First-principles data

ωB97M-V/SMD//B3LYP-D4 run on second saddle point along the reaction coordinate for Ge–Si cleavage by OH⁻ in water (SiGe modeled as a Ge(SiH3)(OH)2-SiH3 cluster), 3 further explicit waters, etchant at 1 mol/L, associative path; at this point: Ge-Si breaks finished: Ge–Si(leaving group) Wiberg bond index = 0.16, IAO charge on the central Ge atom = 1.26 e, partial charge on the leaving silicon from intrinsic atomic orbital analysis = -0.28 e
HSE06 ΔSCF on r2SCAN+rVV10 geometries run on amorphous Si3N4 with 4.3 NH2 and 4.3 NH per nm², Hf atom (bonded to 4 Br, and to 2 N of the surface) of intact adsorbed HfBr4, coverage 0.86 per nm² (remark: its lab check passed, but had no case like this; one small patch, and a learned potential made the glass; the surface is metastable, as it has a lower form; its calibration, in a metal, may not carry over; at best metastable, as a reacted form is lower; less sure, as electrons probably drifted into a level that the hole pulls down; less sure for a transition metal in a compound) finished: Hf 4f7/2 core-electron binding energy (CEBE) from the adsorbate-free substrate's vacuum level on a scale anchored to one measured line = 21.13 eV
r²SCAN run on amorphous Ga-Zn mixed oxide with a molar Ga-to-Zn ratio of 1:2, Zn atom (neighbours O at 1.96, 1.99, 1.99 and 2.00 Å; nearest metal Zn at 2.72 Å; 4.19 Å from the defect) at an O vacancy holding one H (charge 0; as H on metal; the missing O was bonded to 1 Ga and 3 Zn; nearest metals Zn at 1.7 Å, Zn at 1.9 Å, Zn at 2.3 Å, Ga at 2.7 Å and Zn at 3.3 Å) (remark: a learned potential made the glass; this form is never the stable one in HSE06) finished: s-orbital spin population in the atom's PAW sphere = 0.005 electrons, p-projected spin density integrated over the atomic PAW sphere = 0.004 electrons, d spin density integrated over the atom's PAW sphere = 0.002 electrons
r2SCAN + transition-state theory with r2SCAN vibrations run on cubic CoSi2 [Fm-3m], at stoichiometry (remark: this method missed its lab check on diffusion in compounds; a lower path may exist) finished: Ea(Df.u., 300 °C) for net transport of whole formula units, non-tracer = 3.83 eV, activation volume for net-transport (non-tracer) diffusion of whole formula units = 0.44 atomic volumes
r²SCAN run on a-InGaZnO4, O atom (of a hydroxyl; neighbours Zn at 2.09 Å (which has 5 O), In at 2.18 Å (6 O), Zn at 2.28 Å (4 O); H at 0.972 Å; 0.97 Å from the defect) at interstitial H (charge -1; as a hydroxyl; nearest metals Zn at 2.6 Å, Zn at 2.7 Å, In at 2.7 Å, Ga at 3.1 Å and Ga at 3.3 Å) (remark: not checked against measurements; a learned potential made the glass; metals trap two of the electrons, and in HSE06 such forms are almost never as stable as charge +1; includes a lasting rearrangement of the glass; without the cell's charged background, about 0.2 eV higher per unit of positive charge; with the core hole its sign may differ) finished: O 1s BE shift (initial state only) vs. mean O BE of the defect-free film = 0.91 eV, initial-state chemical shift of the O 1s XPS binding energy from the same atom's defect-free value = 0.89 eV
HSE06-D3(BJ)//r2SCAN+rVV10 with a ωB97M-V cluster correction run on 2×1-reconstructed Si0.5Ge0.5(100) surface, one Cl per dimer atom, etch step Cl2(g) → Cl (held as an anion, near the surface but with no covalent bond to it) + Cl (on the site's own Si and its neighbour Ge), with the surface's Si-Ge (the named bond) parted (the first reaction of Cl2 near the Si-Ge dimer bond of (*Ge)(*GeCl)(*Si)SiCl), 1.22 nm² supercell (remark: r2SCAN+rVV10 missed its lab check on barriers; another bond may react more easily; one random arrangement of the alloy) finished: intrinsic barrier from the adsorbed state = 0.93 eV, transition state energy with respect to the separated reactants = 0.75 eV, activation barrier in the reverse direction = 0.54 eV, overall barrier (largest rise from any state to a later one) = 0.93 eV
rev-vdW-DF2 with HSE06 band edges run on rhombohedral GeTe, interstitial chromium atom (Cr(i)), chemical potentials referenced to the elemental phases (remark: a lower state may be missing; not checked against measurements) finished: defect formation enthalpy with the Fermi energy at midgap = 1.58 eV, most stable charge state with the Fermi level at midgap = 1 e
r²SCAN run on amorphous In-Ga-Zn-O (In:Ga:Zn = 1:3:6), Zn atom (with a share of the trapped electrons; neighbours O at 1.97, 2.00 and 2.01 Å; nearest metal Zn at 2.60 Å; 3.12 Å from the defect) at an O vacancy holding one H (charge -1; as H on metal; the missing O was bonded to 1 Ga and 3 Zn; nearest metals Ga at 1.7 Å, Zn at 2.0 Å, Zn at 2.7 Å, Zn at 3.1 Å and Zn at 3.2 Å) (remark: not checked against measurements; a learned potential made the glass; it may ionize in a larger cell; metals trap two of the electrons, and in HSE06 such forms are almost never as stable as charge +1; without the cell's charged background, about 0.2 eV higher per unit of positive charge; with the core hole its sign may differ) finished: Zn 1s BE shift (initial state only) vs. mean Zn BE of the defect-free film = 0.14 eV, initial-state chemical shift of the Zn 1s XPS binding energy from the same atom's defect-free value = 0.36 eV
scalar-relativistic r2SCAN run on isolated neutral Ca–Se diatomic system, lowest-lying electronic state obtained finished: highest occupied molecular orbital (HOMO) energy at r = 0.25 Å = -5.88 eV, highest occupied molecular orbital (HOMO) energy at r = 0.3 Å = -5.22 eV, highest occupied molecular orbital (HOMO) energy at r = 0.35 Å = -5.14 eV, highest occupied molecular orbital (HOMO) energy at r = 0.4 Å = -5.29 eV, highest occupied molecular orbital (HOMO) energy at r = 0.45 Å = -4.52 eV, highest occupied molecular orbital (HOMO) energy at r = 0.5 Å = -3.95 eV
RPBE//r2SCAN+rVV10 run on 2×1-reconstructed clean Si(001), reaction Si2H6(g) → Si2H5* + H* (dissociative adsorption; Si2H5 goes to the Sb atom and H to the Si atom) at the two atoms of one dimer (bare Si and bare Sb), 2.36 nm² supercell (remark: r2SCAN+rVV10 missed its lab check on barriers; the saddle covers only part of the step) finished: forward reaction barrier from the adsorbed state = 0.26 eV, ETS relative to separated reactants = 0.40 eV
one-shot HSE06 on r2SCAN+rVV10 orbitals and geometries run on substrate-free Hf0.5Zr0.5O2 film with a thickness of 2 cation layers, cut parallel to the (010) plane of the polar Pca21 crystal, polar c axis, layer-by-layer Hf/Zr ordering, no adsorbates (remark: not checked against measurements) finished: parent bulk phase energy with the monoclinic (P21/c) bulk set to zero = 66.1 meV per cation
scalar-relativistic CCSD(T) run on isolated neutral As–Mo diatomic system, lowest-energy state found, with respect to the isolated atoms (remark: not checked against measurements) finished: interaction energy ΔE_int at 0.45 Å = 2939.8 eV, interaction energy ΔE_int at 0.5 Å = 2154.4 eV, interaction energy ΔE_int at 0.6 Å = 1133.3 eV, interaction energy ΔE_int at 0.7 Å = 644.4 eV, interaction energy ΔE_int at 0.8 Å = 392.7 eV, interaction energy ΔE_int at 0.9 Å = 249.4 eV
HSE06-D3//r2SCAN+rVV10 run on InCl3 adsorbed on the clean anatase TiO2(101) surface, 0.86 intact molecules per nm² (remark: not checked against measurements; counts from the monomer, though the vapour can be largely dimers) finished: binding energy to the surface (negative if bound) = -2.38 eV
r²SCAN run on Cl at the Σ9 (221)[1-10] symmetric tilt grain boundary in fcc Cu, substituted for Cu, areal solute concentration 1.3 atoms/nm² finished: shortest Cl–Cu interatomic distance = 2.43 Å, Bader charge of the Cl solute = -0.63 e, normal expansion relative to the clean grain boundary = 0.11 Å
rev-vdW-DF2 run on pristine (001) facet of monoclinic-phase HfO2, ordered monolayer of the thiol C10H5F17S (R-SH → RS* + H*, R = 1H,1H,2H,2H-perfluorodecyl, H* on a surface anion), molecular coverage 1.9 nm⁻², 1 per periodic cell (remark: this kind of calculation missed its lab check; such changes were mostly too negative) finished: change in work function after coating, taken as the vacuum-level step with band bending neglected = -0.30 eV
HSE06 on r2SCAN geometries run on amorphous In-Ga-Zn-O (In:Ga:Zn = 4:1:1), In atom (bonded to 5 O; 2.56 Å from the defect) at interstitial H (charge +1; as a hydroxyl; nearest metals In at 2.4 Å, In at 2.6 Å, In at 2.7 Å, Zn at 2.7 Å and In at 3.1 Å) (remark: such values missed their lab check, which had only other elements; a learned potential made the glass; the sign means little, as η is near 1) finished: ¹¹⁵In quadrupole coupling C_Q (eQV_zz/h) = -70 MHz